Computed values

CaBe2P2(10-11) in No. 164, 8.7-Å-thick slab by DFT-HSE06 => average nearest-neighbor distance 2.299 Å, geometric slab thickness excluding atomic radii 6.437 Å, shortest nearest-neighbor distance 2.066 Å
Ca3YZr2N6(010) in No. 12, 5.0-Å-thick slab by DFT-r2SCAN => average nearest-neighbor distance 2.243 Å, geometric slab thickness excluding atomic radii 3.515 Å, shortest nearest-neighbor distance 2.115 Å
Ti3GaO(110) in No. 63, 5.9-Å-thick slab by DFT-r2SCAN => average nearest-neighbor distance 2.126 Å, geometric slab thickness excluding atomic radii 4.864 Å, shortest nearest-neighbor distance 1.944 Å
BaAuSn in P-6m2, (11-20) surface, 4.9 Å film by DFT-PBEsol => average nearest-neighbor distance 2.889 Å, geometric slab thickness excluding atomic radii 3.085 Å, shortest nearest-neighbor distance 2.729 Å
MgCo4Ge6(001) in No. 121, 12.9-Å-thick slab by DFT-r2SCAN => average nearest-neighbor distance 2.350 Å, geometric slab thickness excluding atomic radii 12.41 Å, shortest nearest-neighbor distance 2.227 Å
RuSeTe(001) in No. 198, 12.3-Å-thick slab by DFT-HSE06 => average nearest-neighbor distance 2.500 Å, geometric slab thickness excluding atomic radii 10.79 Å, shortest nearest-neighbor distance 2.378 Å
ScCo2BSi(100) in No. 107, 5.4-Å-thick slab by DFT-r2SCAN => average nearest-neighbor distance 2.139 Å, geometric slab thickness excluding atomic radii 3.976 Å, shortest nearest-neighbor distance 1.929 Å
CoAl(11-20) in No. 156, 5.3-Å-thick slab by DFT-r2SCAN => average nearest-neighbor distance 2.395 Å, geometric slab thickness excluding atomic radii 4.354 Å, shortest nearest-neighbor distance 2.303 Å
Sc5Se4S(010) in No. 71, 8.0-Å-thick slab by DFT-r2SCAN => average nearest-neighbor distance 2.606 Å, geometric slab thickness excluding atomic radii 5.857 Å, shortest nearest-neighbor distance 2.420 Å
HfRhGe(10-10) in No. 189, 22.7-Å-thick slab by DFT-r2SCAN => average nearest-neighbor distance 2.598 Å, geometric slab thickness excluding atomic radii 21.43 Å, shortest nearest-neighbor distance 2.479 Å
AgCrO3F in No. 12, 2D sheet, 1-layer by HSE06+D3 => average nearest-neighbor distance 1.725 Å, height difference Δz between the highest and lowest atoms 6.588 Å, a 8.701 Å, b 9.876 Å
KLi2SbSe4(100) in No. 121, 3.5-Å-thick slab by DFT-HSE06 => average nearest-neighbor distance 2.598 Å, geometric slab thickness excluding atomic radii 2.678 Å, shortest nearest-neighbor distance 2.452 Å
VRh, thin (001)-oriented layer, film thickness ~13 Å, plane indexed on the ordered lattice, Ir replacing the outermost Rh atoms by DFT-PBEsol => average nearest-neighbor distance 2.545 Å, height difference Δz between the highest and lowest atoms 10.67 Å, distance from a substituted site to the nearest host atom in the film 2.569 Å
Zr4GeC2As(11-20) in No. 187, 8.4-Å-thick slab by DFT-r2SCAN => average nearest-neighbor distance 2.349 Å, geometric slab thickness excluding atomic radii 7.627 Å, shortest nearest-neighbor distance 2.191 Å
Ti5MoZn4(110) in No. 123, 4.5-Å-thick slab by DFT-r2SCAN => average nearest-neighbor distance 2.612 Å, geometric slab thickness excluding atomic radii 3.094 Å, shortest nearest-neighbor distance 2.527 Å
InBr2(001) in No. 52, 10.3-Å-thick slab by DFT-HSE06 => average nearest-neighbor distance 2.648 Å, geometric slab thickness excluding atomic radii 9.482 Å, shortest nearest-neighbor distance 2.513 Å